First-principles data

| Compound | Symmetry | Case | Functional | Theoretical electronic band gap [eV] |
|---|---|---|---|---|
| RaMg2TeS2 | Immm | - | DFT-HSE06 | 2.2 |
| Cu2Ag3 | Immm | fixed Au2Ag3 cell | DFT-HSE06 | 0.0 |